Q: What does PBE give for Pt3TeSe5 (space group P3m1, #156) ((0001) in-plane biaxial strain of +1.5%) (remark: doubtful: the average over energy may be far from the value at the Fermi level itself, and can even change the other way)?
A: The density of states N(E) averaged over approximately EF ± 0.2 eV is 0.271 states/eV per atom.

Task: estimate the RPBE result for β-CoAl (+2% uniaxial strain parallel to [111]).
Answer: density of states N(E) averaged over approximately EF ± 0.2 eV 0.475 states/eV per atom, mean Fermi speed 2.901 10⁵ m/s, energy difference ΔE with respect to the unstrained lattice 4.523 meV/atom and σ (uniaxial, tension positive) 5.897 GPa

Task: estimate the PBEsol result for Ni2PdIn3 (space group Cmmm).
Answer: density of states N(E) averaged over approximately EF ± 0.2 eV 0.483 states/eV per atom

Task: estimate the PBEsol result for WMo (space group Cmme, #67) ((100) in-plane biaxial strain of +3%).
Answer: density of states N(E) averaged over approximately EF ± 0.2 eV 0.559 states/eV per atom, mean Fermi speed 7.039 10⁵ m/s and ⟨σ∥⟩ (tension positive) 15.51 GPa